Simulation summary

[r²SCAN] MgN₂Zr [No. 122]: ΔHf = -1.42 eV/atom